Computed values

| Compound | Symmetry | System | Functional | a-axis length [Å] | Unit cell dimension c [Å] | ρ_calc [g/cm³] | Average nearest-neighbor distance [Å] | Shortest Ir–neighbor distance in the first coordination shell [Å] | Maximum distance from Ir to its first-shell neighbors [Å] |
|---|---|---|---|---|---|---|---|---|---|
| Na₂IrF₆ | P3̄1m, No. 162 | pressure: 5 GPa | r2SCAN meta-GGA | 5.297 | 4.508 | 5.339 | 1.993 | 1.936 | 1.936 |